Relaxed structures from a DFT study of these cases, among others:
- the reaction HF(g) → HF(surface, split or whole) on a rearranged form of fluorinated β-Ga2O3(010), with terminal F and bridging F, after adsorbing 0.7 HF per nm²
- the removal of one surface atom as GaF3(g) on a rearranged form of fluorinated β-Ga2O3(010), with terminal F and bridging F, after adsorbing 0.7 HF per nm²
- the reaction HF(g) → HF(surface, split or whole) on a rearranged form of fluorinated β-Ga2O3(010), with terminal F and bridging F, after adsorbing 1.5 HF per nm²
- the removal of one surface atom as GaF3(g) on a rearranged form of fluorinated β-Ga2O3(010), with terminal F and bridging F, after adsorbing 1.5 HF per nm²
- the removal of one surface atom as H2O(g) on a rearranged form of fluorinated β-Ga2O3(010), with terminal F and bridging F, after adsorbing 1.5 HF per nm²
- the reaction HF(g) → HF(surface, split or whole) on a rearranged form of fluorinated β-Ga2O3(010), with terminal F and bridging F, after adsorbing 2.9 HF per nm²
- the removal of one surface atom as GaF3(g) on a rearranged form of fluorinated β-Ga2O3(010), with terminal F and bridging F, after adsorbing 2.9 HF per nm²
- the removal of one surface atom as H2O(g) on a rearranged form of fluorinated β-Ga2O3(010), with terminal F and bridging F, after adsorbing 2.9 HF per nm²

They can include metastable forms and reference structures, such as a clean host or a free molecule. Learned potentials proposed many of the starting structures, and made any amorphous part.

The surface at one coverage (F40Ga48H8O56), relaxed in r2SCAN+rVV10 with the first 48 atoms held:
152
Lattice="11.595 0 0 -2.9132 11.8541 0 0 0 30" pbc="T T F"
F 0.421 1.846 2.002
F 6.207 1.847 2.006
F 2.45 10.017 2.001
F 8.243 10.016 2
F 1.438 5.93 2.186
F 7.235 5.929 2.186
F 4.337 5.929 2.371
F 10.134 5.93 2.371
Ga 0.072 5.023 3.224
Ga 5.868 5.022 3.224
Ga 2.802 6.839 3.224
Ga 8.6 6.838 3.224
F 1.545 0.019 3.572
F 7.342 0.02 3.572
Ga 1.18 1.976 3.566
Ga 6.975 1.976 3.567
O 1.456 3.825 3.609
F 4.438 3.794 3.647
O 7.253 3.825 3.608
F 10.237 3.793 3.646
O 1.418 8.035 3.608
O 7.216 8.034 3.609
F -1.565 8.067 3.646
F 4.232 8.066 3.645
Ga 1.692 9.885 3.566
Ga 7.489 9.884 3.566
F 1.327 11.842 3.574
F 7.126 11.844 3.573
O 0.003 5.939 4.832
O 2.871 5.923 4.832
O 5.801 5.938 4.832
O 8.669 5.922 4.832
O 2.711 2.022 4.922
O 8.508 2.022 4.923
Ga 2.882 4.02 4.894
Ga 8.68 4.019 4.893
Ga -0.009 7.841 4.893
Ga 5.79 7.84 4.894
O 0.161 9.838 4.921
O 5.959 9.839 4.92
Ga 4.268 1.071 5.055
Ga 10.066 1.071 5.054
O 0.104 1.823 5.086
O 5.9 1.823 5.087
O 2.77 10.037 5.085
O 8.567 10.038 5.085
Ga -1.396 10.79 5.053
Ga 4.402 10.79 5.053
Ga -0.054 4.847 6.325
Ga 5.741 4.826 6.293
Ga 2.935 7.023 6.316
Ga 8.721 7.014 6.32
O 4.137 3.94 6.392
O 9.941 3.951 6.393
O -1.253 7.862 6.404
O 4.54 7.9 6.385
O 1.346 8.003 6.442
O 7.156 8.028 6.435
O 1.514 3.83 6.485
O 7.319 3.831 6.472
Ga 1.518 9.999 6.535
Ga 7.332 10.028 6.547
O 4.243 0.052 6.572
O 10.057 0.081 6.596
Ga 1.309 1.849 6.588
Ga 7.132 1.845 6.566
O -1.387 11.81 6.596
O 4.402 11.801 6.588
O 5.821 5.869 7.817
O 2.833 5.973 7.844
Ga 2.932 4.052 7.909
Ga 8.748 4.052 7.908
O 0.032 5.824 7.902
O 8.618 5.977 7.854
Ga -0.045 7.753 7.918
Ga 5.77 7.797 7.891
O 2.759 2.05 8.041
O 8.558 2.04 8.02
O 0.052 9.792 7.979
O 5.879 9.834 7.967
O 2.697 9.929 8.029
Ga 4.331 1.033 8.129
O 0.15 1.916 8.139
O 5.943 1.899 8.087
O 8.513 9.994 8.051
Ga 4.295 10.795 8.144
Ga 10.132 1.032 8.19
Ga -1.479 10.848 8.185
Ga 5.774 4.805 9.284
Ga 2.778 7.009 9.348
O 4.396 7.842 9.277
O 1.268 7.958 9.35
O 7.084 8.022 9.311
O 7.323 3.885 9.432
O 4.138 4.111 9.414
Ga -0.044 4.774 9.4
Ga 8.557 7.023 9.355
O -1.351 7.699 9.378
O 1.566 3.902 9.524
O 9.883 4.116 9.46
Ga 1.399 9.861 9.466
Ga 7.22 9.928 9.491
Ga 7.201 1.829 9.575
Ga 1.422 1.887 9.64
O 1.327 11.774 9.611
O 4.257 11.773 9.72
O 7.121 11.84 9.72
O -1.49 11.83 9.77
H -1.043 8.24 10.125
H 4.787 8.208 10.087
F 5.866 6.051 10.67
F -0.161 9.684 10.723
F 5.644 9.671 10.724
F 5.629 2.088 10.768
F 2.822 9.637 10.789
F 8.662 9.646 10.756
O 8.553 2.133 10.899
F -0.135 2.21 10.878
Ga 8.614 3.991 10.92
F 2.838 5.984 10.868
F 8.506 5.969 10.864
O 2.867 2.165 10.954
Ga 3.05 4.021 10.957
F 0.032 5.591 11.096
Ga 4.185 0.873 11.193
Ga 9.947 0.962 11.362
Ga 4.204 10.846 11.366
Ga -1.55 10.878 11.431
F 5.624 -0.001 12.127
F 8.539 11.85 12.097
F 7.091 4.252 12.16
F 5.653 11.712 12.223
F -0.012 11.772 12.214
F 4.489 4.381 12.255
F 1.811 4.254 12.424
F 9.838 4.27 12.35
Ga 5.872 5.684 12.496
Ga 0.041 4.65 12.767
F 4.691 7.002 12.86
H 4.329 8.687 12.87
O 9.483 7.528 12.969
H -1.952 8.576 13.012
O 4.235 9.664 12.995
F -1.606 9.854 12.971
F 9.961 1.696 13.216
H 8.58 7.17 13.192
H -1.376 6.996 13.38
H 10.699 2.333 13.532
F 7.178 6.474 13.46
H 4.982 9.928 13.547
F -0.172 6.093 13.778
F -0.013 3.209 13.883
